Calculated properties

1. clean (0001) facet of Ru, reaction Ru(tmm)(CO)3 → Ru(tmm)(CO)2* + CO* (Ru(tmm)(CO)3 = tricarbonyl(trimethylenemethane)ruthenium) at a full inhibitor layer of N,N-dimethylaniline (bound by PhNMe2 → C8H10N* + ½ H2; 1.9 per nm²), less one molecule per cell,, surface cell area 1.57 nm²: optB88-vdW//r2SCAN+rVV10 (remark: not checked against measurements) transition-state energy (relative to the separated reactants) -3.47 eV, shift of the transition-state energy by the inhibitor (inhibited less uninhibited surface, each at its best site) -0.32 eV, reaction energy (from the separated reactants to the adsorbed products) -3.64 eV
2. disordered RuO2 layer on Ru(0001), with 3.8 OH per nm² (a model of ruthenium's native oxide), reaction O-H* + HfCl4 → O-HfCl3* + HCl at a full inhibitor layer of acetylacetone (enol) (bound by Hacac + OH* → C5H7O2* + H2O; 2.5 per nm²), less one molecule per cell,, 1.57 nm² cell: optB88-vdW//r2SCAN+rVV10 (remark: not checked against measurements; an unconfirmed saddle; its electronic state is in doubt; one patch of a glass that a learned potential made) transition-state energy (relative to the separated reactants) -1.81 eV, activation barrier (from the adsorbed state) 0.14 eV, shift of the transition-state energy by the inhibitor (inhibited less uninhibited surface, each at its best site) -0.91 eV
3. RP-phase Sr₅Ti₄O₁₃, (001) film at +2% biaxial strain, space group Cmc21, the ideal Ruddlesden-Popper cell's axes a ≤ b: DFT-LDA (remark: not checked against measurements) mean polar displacement of Ti along a 0.079 Å, mean polar displacement of Ti along b 0.079 Å, mean polar displacement of Ti along c 0.000 Å
4. Si(100)-(2×1), with one H on each dimer atom, tetrakis(ethylmethylamido)hafnium adsorbed, 1.18 nm² cell: rev-vdW-DF2//r2SCAN+rVV10 (remark: not checked against measurements) molecular adsorption energy (negative if bound) -0.76 eV